Computed values

formula & space group & functional & G$_{VRH}$ [GPa] & Young's modulus E in the Hill approximation [GPa] & elastic stiffness c11 [GPa] & elastic stiffness c12 [GPa] & elastic stiffness c13 [GPa] & elastic stiffness c33 [GPa] \\
\hline
ordered InTe$_{0.5}$S$_{0.5}$ & R$\bar{3}$m, no. 166 & PET-MAD-S 1.6 (machine-learned potential) & 20.48 & 53.90 & 74.17 & 37.09 & 35.49 & 74.31 \\